With r²SCAN molecular dynamics, we obtain for one impact of a neutral 50 eV Ar atom on initially bare monoclinic HfO2(-111), after adding 10.7 HF per nm² (incident along the normal, on a line that passes 1.26 Å from H 0.3 Å below the top and 1.79 Å from F 0.2 Å below the top, slab at 0 K) (remark: the total energy wasn't well conserved; one trajectory, not a mean) a kinetic energy of the atoms remaining in or on the target in the last MD frame (294 fs) of 11.89 eV, a potential energy change at the end of the simulation (294 fs) of 16.58 eV and a cumulative energy removed by heat-bath damping at the end of the run (t = 294 fs) of 9.74 eV.
Calculations on one impact of a neutral 25 eV Cl atom on reconstructed β-Si3N4(0001) surface, free of adsorbates (incident along the normal, aimed at a point 0.1 Å from the highest Si atom, on a line that passes 0.10 Å from Si 0.6 Å below the top and 1.66 Å from N at the top, slab at 0 K) with r²SCAN molecular dynamics (remark: one trajectory, not a mean) yield a kinetic energy of the atoms remaining in or on the target in the last MD frame (304 fs) of 5.78 eV, a potential energy change at the end of the simulation (304 fs) of 5.25 eV and a cumulative energy removed by heat-bath damping at the end of the run (t = 304 fs) of 13.91 eV.